Within PET-OMat-S (machine-learned potential), CSiSnTi (Pmm2) is found to have an E_form of 0.42 eV/atom.

Within DFT (PBEsol), ordered Ba0.5Sr0.5NbO3 (Fm-3m) is found to have an E_form of -2.99 eV/atom.

MgSe3Ti (P4mm) was studied in rev-vdW-DF2, where its E_form equals -0.82 eV/atom.

ordered K1.5Na0.5WO3 (P-3) was studied in optB88-vdW (remark: doubtful: it includes the strain energy of another functional's geometry), where its E_form equals -2.00 eV/atom.

CSeZn3 (R32) was studied in rev-vdW-DF2, where its E_form equals 0.16 eV/atom.

CuRhTi2 (P4/mmm) was studied in MACE-MPA-0 (machine-learned potential), where its E_form equals -0.41 eV/atom.

SiWZr (Ima2) was studied in RPBE, where its E_form equals -0.40 eV/atom.

Within PET-OMAD-S (machine-learned potential), CMoNTa (P3m1) is found to have an E_form of -0.55 eV/atom.

Within LAK, β-Mg2O7P2 is found to have an E_form of -2.85 eV/atom.

Within PBE+U, Ba2Cr6O15Sr (C2) is found to have an E_form of -2.35 eV/atom.

SiGe (P-6m2) was studied in DFT (LDA), where its E_form equals 0.02 eV/atom.

K3P (P63/mmc) was studied in PET-OMAD-S (machine-learned potential), where its E_form equals -0.22 eV/atom.